DFT results

crystal  space group  case  functional  remark  result
barium sulphide (BaS)  -  thin film exposing the (110) face, about 11 Å thick  PBE  -  CBM depth below vacuum 2.08 eV
ordered Zn0.5Cd0.5Te  Pmc21, no. 26  -  PBE  doubtful: it includes the strain energy of another functional's geometry  ΔE_mix vs. P63mc CdTe and P63mc ZnTe 4.526 meV/atom